Simulation summary

- fluorinated ZnO(10-10) surface of wurtzite, 11.9 F per nm², surface Zn atom (bonded to O and 2 F, and to N of the adsorbate; 0.1 Å below the adsorbate-free surface's top heavy atom) beside intact adsorbed SiMe3(NMe2), adsorbed at a surface density of 0.75 × 10¹⁴ per cm²: HSE06 ΔSCF on r2SCAN+rVV10 geometries (remark: its lab check passed, but had no case like this; the surface is metastable, as it has a lower form; its calibration, in a metal, may not carry over; a bond of the surface opens) Zn 2p3/2 core ionization energy (relative to the vacuum level of the surface with no adsorbate, calibrated using one experimental peak) 1028.74 eV
- TiN(111) with a complete O monolayer at the would-be N positions and 1/3 ML of H bound to O, Zn atom (in C2H5Zn; bonded to C, and to 3 O of the surface) of the adsorbed product of the step O-H* + ZnEt2 → O-ZnEt* + C2H6, adsorbed at a surface density of 1.08 × 10¹⁴ per cm²: PBEsol ΔSCF on r2SCAN+rVV10 geometries (remark: its lab check passed, but had no case like this; an idealized termination; its calibration, in a metal, may not carry over; the product may have lower forms) BE(Zn 2p3/2) relative to the Fermi edge with single-line experimental calibration 1022.23 eV